DFT results

Q: What does r2SCAN give for Ga3As2Sb (P3m1, No. 156)?
A: The C44 is 36.75 GPa, the ν (Hill average) is 0.242, the Vickers hardness predicted by an empirical model is 6.094 GPa, the polycrystalline longitudinal elastic wave velocity v_l is 4.702 km/s, the isotropic aggregate V_S is 2.743 km/s and the Debye temperature from elastic constants is 310.6 K.

Task: estimate the HSE06 result for ordered Ca3P0.5As1.5 (R-3m, No. 166).
Answer: calculated smallest direct gap 1.521 eV